a free-standing (011) film of 8 cation layers cut from polar orthorhombic (Pca21) Hf0.5Zr0.5O2, polar axis c, Hf and Zr in alternate planes, at -3% biaxial strain, with 1 × (OH⁻ added on the positive face and H⁺ added on the negative face) per 35 Å² cell
functional: LDA on r2SCAN+rVV10 geometries
remark: not checked against measurements; sensitive to the arrangement of H
vacuum level step across the film (positive-polarization side minus negative-polarization side): 0.69 eV

slab model of the orthorhombic Pca21 ZrO2 (111) surface (free-standing, 5 cation layers), P along c, 1 Cl⁻ added to the P+ surface and 1 H⁺ to the P− surface per 46 Å²
functional: r2SCAN+rVV10
remark: not checked against measurements; sensitive to the arrangement of H
vacuum level step across the film (positive-polarization side minus negative-polarization side): 1.27 eV
ΔIP vs. bare film (bulk VBM reference, mean of both surfaces): -0.33 eV